DFT results

| formula | case | method | remark | result |
|---|---|---|---|---|
| the aqueous cleavage of the Si-N bond of Si(NH2)2F-NHSiH3 (a cluster model of silicon nitride) by water (helped by H2PO4⁻) | 3 further explicit waters, etchant at 1 mol/L, associative path | ωB97M-V/SMD//B3LYP-D4 | this method missed its lab check; the change with temperature is unreliable; ωB97M-V's Si-N barriers are far below those from measured etch rates | Gibbs free energy barrier at 80 °C (largest rise from the reactants or any preceding minimum) 49.0 kJ mol⁻¹; per-bond log10 TST rate (rate in s⁻¹) for 1 M etchant at T = 80 °C 5.6; Gibbs free energy barrier at 160 °C (largest rise from the reactants or any preceding minimum) 65.3 kJ mol⁻¹; per-bond log10 TST rate (rate in s⁻¹) for 1 M etchant at T = 160 °C 5.1 |
| breaking of the Si–Ge bond in the SiGe model compound Si(GeH₃)(OH)₂-GeH₃ by the HO₂⁻ ion (its O–O bond remaining unbroken) under aqueous conditions | 3 additional explicit water molecules, 1 M etchant, associative mechanism | ωB97M-V/SMD//B3LYP-D4 | this method missed its lab check; the change with temperature is unreliable; ωB97M-V's barriers for Ge and SiGe are far above those from measured etch rates | Gibbs free energy barrier at 80 °C (largest rise from the reactants or any preceding minimum) 36.8 kJ mol⁻¹; per-bond log10 TST rate (rate in s⁻¹) for 1 M etchant at T = 80 °C 7.4 |
| splitting of the Hf–N bond of Hf(OH)₃-NH₂ (a molecular model of the oxidised surface of hafnium nitride) on reaction with HCl in water | microsolvated by 3 additional H2O, c(preassociated etchant) = 1 mol/L, entering ligand first adds to the metal center | ωB97M-V/SMD//B3LYP-D4 | this method missed its lab check; the change with temperature is unreliable; the metal has fewer neighbors than in many solids, so may react far more easily than its film; the metal may hold too few waters; ωB97M-V's barriers on metals are below measured ones | Gibbs free energy barrier at 80 °C (largest rise from the reactants or any preceding minimum) 65.3 kJ mol⁻¹; lg(k/s⁻¹) per bond from Eyring theory at 80 °C and c(preassociated etchant) = 1 mol/L 3.2 |
| the aqueous cleavage of the B-O bond of B(OH)F-OSi(OH)3 (a cluster model of borosilicate glass) by water | 3 further explicit waters, in pure water, associative path | ωB97M-V/SMD//B3LYP-D4 | this method missed its lab check; the change with temperature is unreliable | Gibbs free energy barrier at 80 °C (largest rise from the reactants or any preceding minimum) 39.0 kJ mol⁻¹; decadic logarithm of the Eyring–Polanyi rate per bond in s⁻¹ at 80 °C in neat water 7.1; Gibbs free energy barrier at 160 °C (largest rise from the reactants or any preceding minimum) 53.6 kJ mol⁻¹; decadic logarithm of the Eyring–Polanyi rate per bond in s⁻¹ at 160 °C in neat water 6.5 |
| reaction of the HF₂⁻ anion with Si(OSiH₃)₂(OCH₃)–OSiH₃ (model compound for SiO₂) that cleaves the Si–O linkage in water | 3 additional explicit water molecules, 1 M etchant, associative mechanism | ωB97M-V/SMD//B3LYP-D4 | this method missed its lab check; the change with temperature is unreliable | Gibbs free energy barrier at 80 °C (largest rise from the reactants or any preceding minimum) 67.1 kJ mol⁻¹; per-bond log10 TST rate (rate in s⁻¹) for 1 M etchant at T = 80 °C 2.9 |
| the aqueous oxidation of the Si-Si bond of Si(SiH3)(NH2)(OH)-SiH3 (a cluster model of silicon with nitrogen) by HO2⁻ | 3 further explicit waters, etchant at 1 mol/L, multistep oxidation | ωB97M-V/SMD//B3LYP-D4 | this method missed its lab check; the change with temperature is unreliable | Gibbs free energy barrier at 80 °C (largest rise from the reactants or any preceding minimum) 31.2 kJ mol⁻¹; per-bond log10 TST rate (rate in s⁻¹) for 1 M etchant at T = 80 °C 8.3 |
| aqueous cleavage of the Si-O bond of Si(OH)2F-OSiH3 (a cluster model of SiO2) by water (helped by acetic acid) | 3 additional explicit water molecules, 1 M etchant, associative mechanism | ωB97M-V/SMD//B3LYP-D4 | this method missed its lab check; the change with temperature is unreliable | Gibbs free energy barrier at 80 °C (largest rise from the reactants or any preceding minimum) 64.3 kJ mol⁻¹; per-bond log10 TST rate (rate in s⁻¹) for 1 M etchant at T = 80 °C 3.4 |
| oxidation of Si(GeH₃)₂(OH)-SiH₃ (a cluster analogue of SiGe) at its Si-Si linkage by H₂O₂ in aqueous media | microsolvated by 3 additional H2O, c(etchant) = 1 mol/L, oxidation in multiple steps | ωB97M-V/SMD//B3LYP-D4 | this method missed its lab check; the change with temperature is unreliable | Gibbs free energy barrier at 80 °C (largest rise from the reactants or any preceding minimum) 125.0 kJ mol⁻¹; per-bond log10 TST rate (rate in s⁻¹) for 1 M etchant at T = 80 °C -5.6 |
| reaction of the OH⁻ anion with Ge(OH)₂F–OGe(OH)₃ (model compound for GeO₂) that cleaves the Ge–O linkage in water | 3 additional explicit water molecules, 1 M etchant, associative mechanism | ωB97M-V/SMD//B3LYP-D4 | this method missed its lab check; the change with temperature is unreliable | Gibbs free energy barrier at 80 °C (largest rise from the reactants or any preceding minimum) 58.7 kJ mol⁻¹; per-bond log10 TST rate (rate in s⁻¹) for 1 M etchant at T = 80 °C 4.2 |
| Si–O bond cleavage in Si(NHSiH₃)(OSiH₃)(OH)-OSiH₃ (silicon oxynitride cluster model) via acid hydrolysis with H₃O⁺ in water | 3 additional explicit water molecules, 1 M etchant, associative mechanism | ωB97M-V/SMD//B3LYP-D4 | this method missed its lab check; the change with temperature is unreliable | Gibbs free energy barrier at 80 °C (largest rise from the reactants or any preceding minimum) 66.0 kJ mol⁻¹; per-bond log10 TST rate (rate in s⁻¹) for 1 M etchant at T = 80 °C 3.1; Gibbs free energy barrier at 160 °C (largest rise from the reactants or any preceding minimum) 81.3 kJ mol⁻¹; per-bond log10 TST rate (rate in s⁻¹) for 1 M etchant at T = 160 °C 3.2 |
| aqueous Si-Si cleavage reaction between HF and the Si(OH)₃-SiH₃ cluster model of silicon | 1 further explicit water, etchant at 1 mol/L, associative path | ωB97M-V/SMD//B3LYP-D4 | this method missed its lab check; the change with temperature is unreliable | Gibbs free energy barrier at 80 °C (largest rise from the reactants or any preceding minimum) 103.1 kJ mol⁻¹; per-bond log10 TST rate (rate in s⁻¹) for 1 M etchant at T = 80 °C -2.4 |
| breaking of the silicon-silicon bond in SiH₂(OH)-SiF₃ (a molecular model of silicon) by liquid water | model with 3 extra explicit waters, reacting associatively in pure water | ωB97M-V/SMD//B3LYP-D4 | this method missed its lab check; the change with temperature is unreliable | Gibbs free energy barrier at 80 °C (largest rise from the reactants or any preceding minimum) 58.1 kJ mol⁻¹; decadic logarithm of the Eyring–Polanyi rate per bond in s⁻¹ at 80 °C in neat water 4.3; Gibbs free energy barrier at 160 °C (largest rise from the reactants or any preceding minimum) 71.1 kJ mol⁻¹; decadic logarithm of the Eyring–Polanyi rate per bond in s⁻¹ at 160 °C in neat water 4.4 |